First-principles data

- short-circuited CoSi₂(001)/ZrO₂(001)/CoSi₂(001) capacitor with a ferroelectric Pca2_1 film and Si-terminated electrodes, film thickness 8 cation planes, fluorite-structured CoSi₂ strained in-plane to match the film, atomically sharp interfaces, single-domain state, P measured from cubic fluorite: RPBE on r2SCAN+rVV10 geometries (remark: the same calculation in r2SCAN+rVV10 missed its lab check; includes any change in the interface's bonding) electron barrier change ΔΦ_n upon polarization switching (away from the electrode minus toward it) 0.01 eV